dried amorphous SiO2, with strained, exposed Si and 1.4 free OH per nm², N atom (bonded to 2 C and Sn; one of 2 alike) of intact adsorbed Sn(NMe2)4, coverage 0.69 per nm² by r²SCAN on r²SCAN+rVV10 geometries (remark: one small patch, and a learned potential made the glass; the surface is metastable, as it has a lower form) -> N Bader charge (ground state) -1.31 e, net Bader charge of the core-ionized nitrogen atom, core-hole charge included -1.20 e, extra electrons in the adsorbate's Bader volumes with the core hole relative to the ground state (overestimate of charge transfer) 0.13, difference between the highest and lowest initial-state N 1s shifts of like atoms 0.22 eV
the aqueous cleavage of the Cd-Se bond of Cd(OH)(H2O)2-SeH (a cluster model of CdSe) by HF, 3 further explicit waters, etchant at 1 mol/L, a path on which the metal first binds the new group by LC-ωPBE-D3(BJ)/SMD//B3LYP-D4 (remark: this method missed its lab check; the change with temperature is unreliable; the metal has fewer neighbors than in many solids, so may react far more easily than its film; the metal may hold too few waters; ωB97M-V's barriers on metals are below measured ones) -> log10 of the reaction rate per bond in 1/s from the Eyring equation at 80 °C with 1 M etchant 3.2
isolated Cu adatom on Al(111) whose top layer contains Pb at a fraction of 1/4 by r²SCAN+rVV10 (remark: the adatom is metastable, as it's lower once it enters or rearranges the surface; the added element's arrangement is assumed) -> adatom–Al bond length (shortest) at the most stable site 2.40 Å, height above the topmost atom of the clean surface at the most stable adsorption site 0.27 Å, Bader charge at the most stable site -1.33 e, magnitude of the Hirshfeld atomic spin population N↑ − N↓ of the adatom at the minimum-energy site 0.00 μB
the reaction Ti(N(CH3)2)2Cl2* → Ti(N(CH3)2)Cl2* + N(CH3)2* on Al-terminated Al3Ti(110) precovered with 17.1 H per nm², 1.4 nm² cell by rev-vdW-DF2 (remark: the layer rearranges into a higher form than its reference, and a lower one may exist; the search may have missed a lower arrangement of the layer) -> Ti-N bond length in the transition state (breaking bond) 3.40 Å, TS imaginary mode frequency with a frozen slab (absolute value) 42 cm^-1, net Bader charge of the adsorbate at the transition state -0.70 e, ZPVE correction to the forward barrier height -0.04 eV
amorphous In-Ga oxide (In:Ga = 1:5), O atom (bonded to 3 Ga; 2.58 Å from the defect) at interstitial H (charge +1; as a hydroxyl; nearest metals Ga at 2.5 Å, Ga at 2.6 Å, In at 2.8 Å, Ga at 2.8 Å and In at 2.9 Å) by HSE06 on r²SCAN geometries (remark: such values missed their lab check; a learned potential made the glass) -> ¹⁷O quadrupolar coupling constant C_Q 6.22 MHz
gas-phase dissociation YH(OiPr)2⁺ (rearranged) → Y(OiPr)2 + H⁺ by ωB97M-V//ωB97X-D3(BJ) (remark: not checked against measurements) -> dissociation energy D_0 9.31 eV
the reaction Rh(EtCp)(cod)* → Rh(cyclo[CH2CH2CHCHCH2CHCHCH])(EtCp)* + H* on Rh(211) precovered with 1.1 (EtCp) per nm², 1.78 nm² cell, cod: 1,5-cyclooctadiene by harmonic transition-state theory on rev-vdW-DF2 (remark: this method missed its lab check on clean surfaces' barriers; an adsorbate's ring lies on the surface, and has nearly left its metal; may be too fast, as any rise to the separated fragments isn't counted) -> log₁₀ of the forward rate constant k_f (s⁻¹) at 200 °C 6.0, log₁₀ of the forward rate constant k_f (s⁻¹) at 300 °C 7.2, log₁₀ of the forward rate constant k_f (s⁻¹) at 400 °C 8.0
4H-carborundum, vacancy–nitrogen defect pair (V_{Si}–N_{C}), C_h–Si_k site pair, total magnetization 1 μ_B (q = 0) and 2 μ_B (q = -1) by hybrid DFT (HSE06) (remark: may be a broken-symmetry spin state; such energies were too low in their lab check) -> vertical emission energy for radiative capture of an electron by the defect in charge state 0 1.43 eV, vertical photoionization energy for electron emission from charge state -1 1.96 eV, E_em for hole capture at q = -1 (vertical, if radiative) 1.18 eV, Franck-Condon photoionization energy for hole release from charge 0 1.71 eV
Na-doped ZnSe (F-43m, 6.9×10²⁰ cm⁻³, 3.12% of Zn sites substituted), periodic neutral impurities, r2SCAN lattice of the undoped host, spin-orbit coupling neglected by LAK on r²SCAN geometries (remark: not checked against measurements) -> Fermi level depth below the valence band maximum (undoped host, rigid-band approximation, same hole concentration) 0.141 eV, density of states at the Fermi energy for a rigid-band model of the pristine host with equal hole density 7.4e+21 per eV per cm³
a-InGaZnO (In:Ga:Zn = 4:1:1), In atom (bonded to 6 O; 3.28 Å from the defect) at an O vacancy with one H 3.5 Å away (charge -1; as H on metal; the missing O was bonded to 2 In and 1 Ga; the metals nearest to the vacant site are In at 1.7 Å, In at 1.8 Å, In at 2.1 Å, In at 3.0 Å and In at 3.6 Å) by DFT (r2SCAN) (remark: not checked against measurements; a learned potential made the glass; it may ionize in a larger cell; metals trap two of the electrons, and in HSE06 such forms are almost never as stable as charge +1; without the cell's charged background, about 0.2 eV higher per unit of positive charge; with the core hole its sign may differ) -> In 1s binding energy shift in the initial-state approximation, relative to the In mean in the pristine film -0.28 eV, defect-induced initial-state shift in the In 1s binding energy of the same atom 0.09 eV
SiH(CH₃)₃* → Si(CH₃)₃* + H* on Mo(110) precovered with 5.3 I/nm², supercell area of 1.12 nm² by harmonic transition-state theory on RPBE//rev-vdW-DF2 (remark: may be too fast, as any rise to the separated fragments isn't counted; the reactant is unbound in this method, so this means little) -> log₁₀ of the forward rate constant k_f (s⁻¹) at 200 °C -7.3, log₁₀ of the forward rate constant k_f (s⁻¹) at 300 °C -4.2, log₁₀ of the forward rate constant k_f (s⁻¹) at 400 °C -2.1
Zr (P63/mmc), dissolved In by DFT (r2SCAN) (remark: this method missed its lab check on differences between solutes) -> Q_vac (equilibrium, from the most stable site) 3.08 eV
thermally activated ALD of TiSi on the (210) plane of TiSi terminated by silicon (cell edges a > c > b), dosing TiBr₄ and then SiH₃N(CH₃)₂, doses: 10 Pa for 2 s then 100 Pa for 10 s, with 5 s purges by a mean-field microkinetic model on rev-vdW-DF2 (worse than guessing on published processes) (remark: this model missed its lab check; some by-products' volatility is assumed; saturation is unsure, as dense layers rebuild the surface; no growth of TiSi; that may be false, as this functional puts deposition too far uphill) -> net Si growth per cycle at 100 °C 0.00 atoms/nm², net Ti growth per cycle at 100 °C 0.00 atoms/nm², net Si growth per cycle at 200 °C 0.00 atoms/nm², net Ti growth per cycle at 200 °C 0.00 atoms/nm²
reaction Ni(Me-amd)2* → Ni(Me-amd)* + Me-amd* on Ni/Si-terminated NiSi(111) precovered with 1.3 Me-amd per nm², 1.54 nm² cell, Me-amd: N,N'-dimethylacetamidinate by RPBE//rev-vdW-DF2 (remark: the surface itself rearranges; the top lies below the separated reactants or products) -> activation barrier relative to the adsorbed reactant -0.10 eV, apparent activation energy relative to the gas-phase reactant -1.20 eV, coverage-induced shift of the transition-state energy from its clean-surface value, both relative to the gas phase 1.01 eV
hexagonal lanthanum sesquioxide, vacancy–hafnium defect pair (V_{O}–Hf_{La}), charge -2, spin 3/2, on the O site with 4 La at a mean 2.39 Å, about C3v symmetry, nucleus: O with 5 La at 2.42 to 2.80 Å, 5.28 Å from the atom with the most spin, mean of 3 alike by r²SCAN on HSE06 geometries (remark: the ground state is unsure; in a test radical the isotropic part was over 25% off the all-electron value) -> ¹⁷O isotropic hyperfine coupling constant 1.14 MHz, ¹⁷O anisotropic HFCC A_aniso (A∥ = A_iso + 2A_aniso) 0.21 MHz
GaMe3 adsorbed on GaN(10-10), with one F on each top Ga and one H on each top N, coverage 1.01 per nm², reacted: split into GaC2H6F (with F from the surface, on F) and CH3 (on Ga), 1 Ga-C bond opened by RPBE-D3//r²SCAN+rVV10 (remark: not checked against measurements; other products may be lower) -> reaction energy for chemisorption from the gas, with reaction at the surface (negative = exothermic) -1.46 eV
P in place of Si at the CoSi(001) (B20)/TaN(0001) (WC-type, Ta-terminated) coincidence interface, solute on an Si site, 1.2 Å from the interface, 1.54 nm²/solute, 8:21 matched surface cells, rotated 0°, TaN strained by -0.5%/-1.5% by DFT (r2SCAN) (remark: not checked against measurements; an idealized interface, with no sites tried inside the TaN; r2SCAN probably overstates its magnetism; the host has moments that may be an artifact; the interface was relaxed in a higher electronic state) -> segregation energy relative to a substitutional site in bulk CoSi (negative = favorable segregation) -0.56 eV
GaF₃(01-12), fivefold site, ligand transfer F* + SiCl3(CH3) → Cl* + SiFCl2(CH3), which hands Cl to a top Ga atom (originally bonded to 5 F), 2.01 nm² supercell by rev-vdW-DF2//r²SCAN+rVV10 (remark: r2SCAN+rVV10 missed its lab check on barriers; a more strongly bound state lies off this path; the ligand ends on another atom) -> overall activation energy with desorption included, taken as the largest climb from any state to a later one 0.44 eV
amorphous In-Zn-O with In:Zn = 1:2, O atom (bonded to 4 Zn at 1.93 to 1.98 Å), defect-free quenched configuration #3 by DFT (r2SCAN) (remark: such values missed their lab check; a learned potential made the glass) -> ¹⁷O quadrupolar coupling constant C_Q -2.43 MHz, asymmetry parameter η of the electric field gradient tensor 0.65
HfO₂/SiO₂ on strained Si₀.₇₅Ge₀.₂₅(001) lattice-matched in plane to Si, O atom (bonded to 1 Si at 1.62 Å and 1 Sb at 2.02 Å with an angle of 151°; bonded to the added Sb; at the Si0.75Ge0.25/SiO2 interface at the channel's upper face) at a Si dangling bond (backed by one Ge, one O and one Si) with Sb in place of the Si (charge 0; 0.3 Å into the Si0.75Ge0.25 from the Si0.75Ge0.25/SiO2 interface at the channel's upper face) in a stack by hybrid DFT (HSE06) (remark: one small model of the interface; the alloy is an ordered stand-in) -> IAO partial charge on O in the ground state -0.92 e
dissociation of adsorbed CuI into Cu and I on the Al-terminated (001) surface of θ-CuAl₂ at a C₂H₅ precoverage of 6.2 nm⁻², supercell area of 1.46 nm² by harmonic transition-state theory on rev-vdW-DF2 (remark: this method missed its lab check on clean surfaces' barriers; the surface itself rearranges; the layer rearranges into a lower form than its reference; an adsorbed atom has sunk below the surface; the layer has a lower arrangement that the search missed; the barrier may be too high, as the path starts above the reactants' lowest state; the saddle has no imaginary mode on a rigid slab) -> log10 of the backward rate constant in site⁻¹ s⁻¹ at 300 °C and unit coverages 5.7
all-amorphous Al₂O₃-on-SiO₂ stack, O atom (bonded to 1 Si at 1.69 Å and 2 Al at 1.85 to 1.94 Å; 4.7 Å from the defect's centre; 0.8 Å into the amorphous Al2O3 from the interface) at an O vacancy (charge +1; spin moment 1 μB; 2.6 Å into the amorphous Al2O3 from the interface) in a stack by HSE06 ΔSCF (remark: atoms' shifts narrowly missed their lab check; one small model of the interface; the mean of any spin-split line) -> O 1s binding energy shift with respect to the same atom without the defect 2.29 eV
Si interstitial near the SiO₂/Si₃N₄ interface, d = 2.3 Å into a-Si₃N₄ (interface 1), coordination 2 N for charge +2 and 1 N + 3 Si for charge -2 by hybrid DFT (HSE06) (remark: one site in one model; the defect moves or rebonds away from this site) -> total spin moment in charge state -2 0.00 μB, nearest-neighbour distance of the Si atom (Si–N), q = -2 1.717 Å, atomic charge of Si in the intrinsic atomic orbital basis, charge state -2 0.29 e
amorphous In-Ga oxide (In:Ga = 2:1), O atom (bonded to 1 In and 2 Ga; 3.47 Å from the defect) at an O vacancy (charge +2; the missing O was bonded to 2 In and 2 Ga; nearest metals In at 1.8 Å, Ga at 2.1 Å, In at 2.2 Å, Ga at 2.6 Å and Ga at 3.4 Å) by LAK on r²SCAN geometries (remark: such values missed their lab check; a learned potential made the glass; includes a lasting rearrangement of the glass) -> ¹⁷O quadrupolar coupling constant C_Q -3.65 MHz
carbon (Fd-3m, No. 227), germanium–boron defect pair (Ge_{C}–B_{C}), charge 0, spin 1/2, about C3v symmetry, nucleus: Ge with 3 C at 1.78 Å and 1 B at 1.86 Å, part of the defect, 1.86 Å from the atom with the most spin by r²SCAN on HSE06 geometries (remark: the isotropic part lacks core polarization) -> isotropic ⁷³Ge hyperfine constant -45.7 MHz, uniaxial part (A∥ − A_iso)/2 of the Ge-73 hyperfine tensor -21.9 MHz
antipolar Pbca-Hf₀.₅Zr₀.₅O₂ with 6.25% of the host cations replaced by strontium and 12.5% by tantalum, 0 GPa, Hf₁₃Zr₁₃Ta₄Sr₂O₆₄ quasirandom supercell, single configuration by r²SCAN+rVV10 (remark: not checked against measurements) -> energy relative to the polar orthorhombic Pca2_1 phase -16.4 meV per formula unit
platinum (Fm-3m, No. 225), diffusion of interstitial argon, resting configuration: Ar substitutes for Pt and expels it, in Ar gas at 1 bar, ideal dilute solution without compound formation by r²SCAN+rVV10 + harmonic transition-state theory on rescaled r²SCAN geometries and vibrations (remark: not checked against measurements; run without spin, though r2SCAN would give the crystal moments; the small cell strains the interstitial, raising its energy; the small cell strains the saddle, raising its energy; the barrier differs much at the rougher settings that chose the path; reaching this path from the most stable site may cost more) -> log₁₀[Φ/(atoms m⁻¹ s⁻¹)] at 100 °C -139.4, log₁₀[Φ/(atoms m⁻¹ s⁻¹)] at 400 °C -70.4, log₁₀[Φ/(atoms m⁻¹ s⁻¹)] at 800 °C -38.4
beta-gallium sesquioxide, beryllium–aluminum defect pair (Be_{Ga}–Al_{Ga}), charge 0, spin 1/2, on the Ga site with 4 O at a mean 1.84 Å and the Ga site with 6 O at a mean 2.00 Å, about C1 symmetry, nucleus: O with 1 Be at 1.60 Å and 2 Ga at 1.83 to 1.94 Å, 2.7 Å from the atom with the most spin, the higher in isotropic coupling's size of 2 such by r²SCAN on HSE06 geometries (remark: in a test radical the isotropic part was over 25% off the all-electron value) -> ¹⁷O isotropic hyperfine coupling constant -5.43 MHz, ¹⁷O anisotropic HFCC A_aniso (A∥ = A_iso + 2A_aniso) -6.91 MHz
gaseous GeF3(OH), name: trifluoro(hydroxy)germane by binary-encounter-Bethe (BEB) theory on G0W0 levels//ωB97X-D3(BJ) (remark: not checked against measurements) -> total electron impact ionisation cross-section at 200 eV 6.98 Å², total electron impact ionisation cross-section at 500 eV 4.56 Å², total electron impact ionisation cross-section at 1000 eV 2.89 Å²
hydroxylated bixbyite Y₂O₃(111) (3.1 bridging OH nm⁻²), reaction O-Y(MeCp)2* + H2O → O-Y(MeCp)(OH)* + MeCpH (co-reactant's ligand exchange; following O-H* + Y(MeCp)3 → O-Y(MeCp)2* + MeCpH; the grafted Y is bonded to one O and one OH of the surface), 1.94 nm² supercell by rev-vdW-DF2//r²SCAN+rVV10 (remark: r2SCAN+rVV10 missed its lab check on barriers; the barrier may be largely the molecule's release from another site) -> activation energy with respect to the adsorbed reactant 0.95 eV, apparent activation energy (TS relative to the separated reactants) -0.01 eV, barrier for the back reaction of the adsorbed products 0.24 eV
HCOOH(a) → HCOO(a) + H(a) on Ru(0001) precovered with 1.3 2,4-dimethylpentadienyl/nm², 1.59 nm² cell, dmpd: 2,4-dimethylpentadienyl by harmonic transition-state theory on rev-vdW-DF2 (remark: this method missed its lab check on clean surfaces' barriers; any barrier to entering the layer is left out) -> log10 of the probability of reaction per impinging gas molecule at 300 °C, provided the layer does not block it 0.0
ZnEt2 adsorbed on bare WC(0001), ending in W, coverage 1.14 × 10¹⁴ cm⁻², molecular state by r²SCAN+rVV10 (remark: this method missed its lab check; at best metastable, as a reacted form is lower in r2SCAN+rVV10) -> adsorption energy E_ads (negative = exothermic) -1.92 eV